Simulation summary

- La4Co3O10 in I4/mmm: r²SCAN+U (remark: the magnetic order is undecided) net spin moment 0.2 Bohr magnetons per atom
- actinium scandium oxide AcScO3 in Pnma: r2SCAN meta-GGA calculated bandgap 4.6 eV
- lithium yttrium silicide LiYSi in P-62m: DFT (PBE) ρ_calc 3.42 g/cm³, energy relative to the most stable decomposition products -49 meV/atom, energy of cohesion 4.07 eV atom⁻¹, D(EF) 0.08 per eV per atom
- iron zirconium nitride Fe4ZrN5 in I-4m2: r2SCAN meta-GGA mean atomic volume 12 Å3/atom
- nickel iridium aluminum silicide Ni3Ir5Al3Si5 in P1: r2SCAN meta-GGA mean atomic volume 13 Å3/atom
- lutetium nickel aluminum silicide LuNiAlSi2 in I-4m2: r2SCAN meta-GGA net spin moment 0.0 Bohr magnetons per atom
- lithium nickel iron oxide LiNi3Fe2O8 in Cm: r2SCAN meta-GGA mean atomic volume 10 Å3/atom
- TiCuGeAs in P4/nmm: r²SCAN+rVV10 enthalpy of formation -0.5 eV atom⁻¹
- Cr2CCl2 in R-3m: r2SCAN meta-GGA enthalpy of formation -0.8 eV atom⁻¹
- radium telluride in P63/mmc: r²SCAN+rVV10 mean atomic volume 58 Å3/atom
- intermetallic CoBe in Pm-3m: r2SCAN meta-GGA bulk modulus 208 GPa
- titanium tantalum gallium carbide TiTaGaC in Pnma: DFT (PBE) ρ_calc 9.18 g/cm³, energy of cohesion 6.67 eV atom⁻¹, D(EF) 0.31 per eV per atom